Simulation summary

Crystal & Symmetry & Method & Remark & Result \\
\hline
MoP3O9 & Cc, monoclinic & r2SCAN+U & - & stiffness matrix element C46 9.4 GPa \\
K2Ag2PuS4 & C2/m & r²SCAN & - & heat of formation -1.2 eV/atom \\
Mn2NiPtSb2 & R3m & r²SCAN & - & V_zz(Ni) -0.31 ×10²¹ V/m²; EFG asymmetry parameter η at the Ni site 0.00; absolute value of the nuclear quadrupole coupling constant of nickel 1.20 MHz; highest Ni NQR frequency 0.599 MHz \\
Sc5MgAg4 & P4/mmm, tetragonal & r²SCAN & - & Im ε_inter at ħω = 0.5 eV 53; Im ε_inter at ħω = 0.75 eV 22; Im ε_inter at ħω = 1 eV 13; Im ε_inter at ħω = 1.25 eV 12; Im ε_inter at ħω = 1.5 eV 11; Im ε_inter at ħω = 2 eV 8.3 \\
LiIrTl2H6 & P-3m1, trigonal & r2SCAN + spin-orbit coupling & - & magnitude of the valence-band spin splitting 0.00 meV; spin-splitting parameter α of the valence band 0.00 eV Å; spin splitting of the conduction band 0.00 meV; coefficient α of the linear-in-k spin splitting in the conduction band 0.00 eV Å \\
LaMg2MnN4 & Pmn21, orthorhombic & r²SCAN & - & effective mass of holes in the b direction 1.9 m₀; hole eff. mass (c direction) 3.5 m₀; a-axis hole mass m_h,a 4.2 m₀ \\
CrAu8Ga2 & C2/m, monoclinic & r²SCAN & - & mean atomic volume 17 A^3/atom \\
SrCuZn2 & R3m, rhombohedral & r²SCAN & - & V_zz(Sr) -6.84 ×10²¹ V/m²; EFG asymmetry parameter η at the Sr site 0.00; absolute value of the nuclear quadrupole coupling constant of strontium 50.5 MHz; highest Sr NQR frequency 8.41 MHz; V_zz(Cu) 6.20 ×10²¹ V/m²; EFG asymmetry parameter η at the Cu site 0.00 \\
Fe2Ni3Pd2 & C2/m, monoclinic & r²SCAN & - & V_zz(Fe) -1.40 ×10²¹ V/m²; EFG asymmetry parameter η at the Fe site 0.13; V_zz(Pd) -1.03 ×10²¹ V/m²; EFG asymmetry parameter η at the Pd site 0.93; absolute value of the nuclear quadrupole coupling constant of palladium 16.4 MHz; highest Pd NQR frequency 4.39 MHz \\
ZrIr5Al4 & P4/mmm, tetragonal & r²SCAN & metallic, and in good metals electrons carry most of the heat & Pugh's ratio B/G 1.93; longitudinal speed of sound 5.50 km/s; transverse acoustic velocity 3.04 km/s; average speed of sound 3.39 km/s; Debye temp. 417 K; minimum lattice contribution to the thermal conductivity 1.1 W/mK \\
Ba3ScGa2O8 & C2/m, monoclinic & r2SCAN shifted to the HSE06 gap & - & n(0) 1.94; high-frequency dielectric constant 3.75; real refractive index (589 nm) 2.03; static electronic birefringence 0.195; Δn(589 nm) 0.329; photon energy hν at the 1 per micron onset of direct absorption 2.60 eV \\
Cs2AgVCl6 & C2/m, monoclinic & r2SCAN+U+rVV10 & - & effective mass of electrons along the crystallographic b axis 10 m₀ \\
Ca2IrO4 & Pbca, orthorhombic & r²SCAN & - & largest local spin moment inside an integration sphere 0.36 μ_B; energy by which the best altermagnetic configuration is favored over the best non-altermagnetic one -0.4 meV per magnetic atom \\
Rb4Pa3PuSe8 & R-3m & r2SCAN+rVV10 & - & magnetic moment 0.0 μB per atom \\
MgFe2Pd8 & C2/m, monoclinic & r2SCAN + spin-orbit coupling & - & anisotropy constant K 0.62 MJ/m³; magneto-crystalline anisotropy energy E_MCA 0.31 meV per magnetic atom; anisotropy field 2.5 T; dimensionless magnetic hardness (κ) 1.44; upper bound on (BH)_max 74 kJ/m³; spin-only saturation magnetization μ₀M_s 0.61 T \\
MgAuZn2 & Pmmn, orthorhombic & r²SCAN & - & mean atomic volume 16 A^3/atom \\
Pd3Bi & P63/mmc, hexagonal & r²SCAN & - & V_zz(Pd) 3.35 ×10²¹ V/m²; EFG asymmetry parameter η at the Pd site 0.07; absolute value of the nuclear quadrupole coupling constant of palladium 53.5 MHz; highest Pd NQR frequency 16.0 MHz; V_zz(Bi) -9.40 ×10²¹ V/m²; EFG asymmetry parameter η at the Bi site 0.00 \\
Nb6W5Mo & Immm, orthorhombic & r²SCAN & - & shortest Nb–Mo bond length 2.79 Å; shortest Nb–W bond length 2.79 Å \\
RuRh2Al8 & Immm, orthorhombic & r²SCAN & - & Ru 4d partial density of states at the Fermi level per eV per Ru atom 0.68; Rh 4d partial density of states at the Fermi level per eV per Rh atom 0.28; Al 3p partial density of states at the Fermi level per eV per Al atom 0.16 \\
YRu6P4 & P-6m2, hexagonal & r²SCAN & - & worst-axis ρ_0λ 36.3 ×10⁻¹⁶ Ω m² \\
WO(P2O7) & Pnma & r²SCAN & - & shortest P–O bond length 1.45 Å; shortest W–O bond length 1.68 Å \\
Rb2AuVS4 & Fddd & r2SCAN+rVV10 & - & absolute value of the nuclear quadrupole coupling constant of vanadium 0.242 MHz; highest V NQR frequency 0.050 MHz; V_zz(S) 7.46 ×10²¹ V/m²; EFG asymmetry parameter η at the S site 0.69; absolute value of the nuclear quadrupole coupling constant of sulfur 12.5 MHz; highest S NQR frequency 6.73 MHz \\
Pd6AgGe & P4/mmm, tetragonal & r²SCAN & - & palladium 4d occupation number per atom 9.3; centre of gravity of the occupied Pd 4d states with respect to the Fermi energy -2.58 eV; silver 4d occupation number per atom 9.8; centre of gravity of the occupied Ag 4d states with respect to the Fermi energy -4.33 eV; germanium 4s occupation number per atom 1.5; centre of gravity of the occupied Ge 4s states with respect to the Fermi energy -9.01 eV \\
Ta2WRu & Fm-3m, cubic & r²SCAN & - & Im ε_inter at ħω = 0.5 eV 19; Im ε_inter at ħω = 0.75 eV 47; Im ε_inter at ħω = 1 eV 38; Im ε_inter at ħω = 1.25 eV 40; Im ε_inter at ħω = 1.5 eV 46; Im ε_inter at ħω = 2 eV 57 \\
CeNb6Cl18 & R-3, rhombohedral & r2SCAN+U & - & Bader volume averaged over Ce sites 20.3 Å3; Bader volume averaged over Nb sites 13.7 Å3; Bader volume averaged over Cl sites 28.9 Å3 \\
Zr5Au3B & P63/mcm, hexagonal & r²SCAN & - & calculated band gap including spin-orbit coupling 0.00 eV \\
C30H12F6N2O2S4 & P-1, triclinic & r2SCAN+rVV10 & - & shortest C–H bond length 1.08 Å; shortest C–O bond length 1.23 Å; shortest C–N bond length 1.32 Å; shortest C–F bond length 1.35 Å; nearest-neighbour spacing d(C–C) 1.38 Å; shortest C–S bond length 1.71 Å \\
Ag4PuF10 & I4/m, tetragonal & r2SCAN+U & - & fluorine 2p occupation number per atom 5.6; centre of gravity of the occupied F 2p states with respect to the Fermi energy -3.88 eV \\
RbK3Np2Se6 & C2/m, monoclinic & r2SCAN+rVV10 & - & magnetic moment 0.0 μB per atom \\
TaNiRhPd & Pmmm & r²SCAN & - & Im ε_inter at ħω = 0.5 eV 8.0; Im ε_inter at ħω = 0.75 eV 14; Im ε_inter at ħω = 1 eV 25; Im ε_inter at ħω = 1.25 eV 31; Im ε_inter at ħω = 1.5 eV 39; Im ε_inter at ħω = 2 eV 46 \\
TaMn4Ru & F-43m, cubic & r²SCAN & - & Im ε_inter at ħω = 3 eV 23; Im ε_inter at ħω = 5 eV 11 \\
K2Mo2O5(C2O4)2·2H2O & P21/c, monoclinic & r2SCAN+U+rVV10 shifted to the HSE06 gap & - & n(0) 1.77; high-frequency dielectric constant 3.12; real refractive index (589 nm) 1.81; static electronic birefringence 0.197; Δn(589 nm) 0.215; V-number 27 \\